First-principles data

PdCu4In (F-43m), Fe substituting for Cu, 1 in 16; DFT (PBEsol); density of states within about 0.4 eV of the Fermi level: 0.469 states/eV per atom; spin polarisation near the Fermi level: -22.87 %; net spin moment of the cell: 3.209 μB; largest spin moment on one atom: 2.748 μB